Simulation summary

| Compound | Method | Shortest interatomic distance to As at the top of the lowest hopping barrier [Å] | Adatom height at the transition state of the easiest hop, relative to the clean surface's outermost atom [Å] | Bader charge at the saddle point for the most favorable hop [e] | Magnitude of the adatom's Hirshfeld spin moment at the transition state of the lowest-barrier hop [μB] |
|---|---|---|---|---|---|
| lone Ni ad-atom directly on GaAs(110), with no layer in between | r²SCAN+rVV10 | 2.15 | 1.33 | -0.03 | 0.00 |